Calculated properties

orthorhombic AsGa6In2PSb6 (#44) was studied in LDA (remark: doubtful: it includes the strain energy of another functional's geometry), where its mixing energy relative to InGa3PSb3 and InGa3AsSb3 in the Amm2 structure equals 0.168 meV per atom.